Computed values

InAl7N8 (Cm), Y on Al's site, an ordered alloy, on the 2a site with 4 N neighbours at a mean 1.91 Å; DD-RSH-CAM; transition level above valence band (+1/0) 0.54 eV; transition level below conduction band (+1/0) 4.68 eV